At the DFT-PBEsol level, Cd4ZnSeTe4 (No. 119) (ε_biax = -2.25% in the (001) plane) shows a calculated band gap of 0.5 eV.
According to DFT (LDA), Al3P2Bi (P-4m2) has a calculated band gap of 0.2 eV.